When orthorhombic Ni$_{3}$Ge [Pmmn] is calculated with LDA, the average DOS within approximately ±0.2 eV of the Fermi level is 0.650 states/eV per atom.
When hexagonal Gd$_{2}$Tl [P6$_{3}$/mmc] is calculated with PBEsol, the average DOS within approximately ±0.2 eV of the Fermi level is 1.023 states/eV per atom, the near-E$_{F}$ spin polarization is 34.82 % and the highest spin moment of any atom is 7.454 Bohr magnetons.
We ran HSE06 on Ti3Ir2CuGaAl2 [Amm2] and found that its average DOS within approximately ±0.2 eV of the Fermi level is 0.274 states/eV per atom.
We ran r2SCAN on the (10$\bar{1}$0) face of hexagonal Sc$_{3}$Ga [P6$_{3}$/mmc] (10.7 Å film) and found that its average DOS within approximately ±0.2 eV of the Fermi level is 1.428 states/eV per atom.
We ran PBEsol on the (110) surface of Sc6N5 [C2/m] (4.5 Å film) and found that its average DOS within approximately ±0.2 eV of the Fermi level is 0.824 states/eV per atom.
When a sheet of trigonal SbSe$_{2}$ [P$\bar{3}$m1] (5 layers) is calculated with r²SCAN+rVV10, the average DOS within approximately ±0.2 eV of the Fermi level is 0.543 states/eV per atom.
We ran HSE06 on the (100) surface of V7Cr [I4/mmm] (4.2 Å film) and found that its average DOS within approximately ±0.2 eV of the Fermi level is 0.977 states/eV per atom.
When Sr5CaZn4 [P4/mmm] is calculated with r²SCAN+D3(BJ)-ATM, the average DOS within approximately ±0.2 eV of the Fermi level is 0.786 states/eV per atom.
We ran BEEF-vdW on the (100) face of tetragonal BaPtGe$_{3}$ [I4mm] (6.8 Å film) (remark: doubtful) and found that its average DOS within approximately ±0.2 eV of the Fermi level is 0.488 states/eV per atom.
When the (10$\bar{1}$0) face of hexagonal trinickel aluminide [P6$_{3}$/mmc] (8.7 Å film) is calculated with PBEsol, the average DOS within approximately ±0.2 eV of the Fermi level is 1.047 states/eV per atom, the near-E$_{F}$ spin polarization is -31.11 % and the highest spin moment of any atom is 0.255 Bohr magnetons.
When the (100) surface of ZrAu2Al2 [P4/nmm] (8.1 Å film) is calculated with HISS, the average DOS within approximately ±0.2 eV of the Fermi level is 0.402 states/eV per atom.
When the (110) face of tetragonal TaNbMo$_{2}$ [P4/mmm] (9.0 Å film) is calculated with PBEsol, the average DOS within approximately ±0.2 eV of the Fermi level is 0.920 states/eV per atom.
We ran LDA on the (110) face of tetragonal TiAgCuAl [P4mm] (8.0 Å film) and found that its average DOS within approximately ±0.2 eV of the Fermi level is 0.896 states/eV per atom.
We ran PBEsol on a (001) film of InSn$_{2}$ (about 7 Å thick, with Sb for the outermost Sn) (remark: doubtful) and found that its average DOS within approximately ±0.2 eV of the Fermi level is 0.745 states/eV per atom.
We ran r2SCAN on the (010) face of monoclinic CsBiN [C2/m] (8.1 Å film) and found that its average DOS within approximately ±0.2 eV of the Fermi level is 0.642 states/eV per atom.
When a sheet of monoclinic Nb$_{2}$RhS$_{6}$ [C2/m] (1 layer) is calculated with r²SCAN+SOC, the average DOS within approximately ±0.2 eV of the Fermi level is 0.231 states/eV per atom.